* C-type scandium oxide, Hᵢ–V_O pair, C1-symmetric defect with net charge -1: HSE06 at r2SCAN's lattice mean bond length d_H–Sc from the defect H to its 2 nearest Sc atoms (80-atom host supercell, 1×1×1 k-mesh) 1.985 angstrom